a mean-field microkinetic model on optB88-vdW//rev-vdW-DF2 (worse than guessing on published processes) predicts that thermal ALD of Ir on Ir(211) using sequential pulses of Ir(C₂H₄)₂(acac), O₂ and H₂ (doses: 10 Pa for 2 s then 100 Pa for 10 s then 100 Pa for 10 s, with 5 s purges, acac: acetylacetonate) (remark: this model missed its lab check; every site acts as a step edge in the model; the model has no sink for the precursor's carbon, so any that stays limits growth; etching; that may be false, as this functional puts deposition too far uphill; the outcome rests on a by-product's vapour pressure, which is very unsure; etching may be this functional's error) has a net Ir growth per cycle (400 °C) of -0.21 atoms/nm².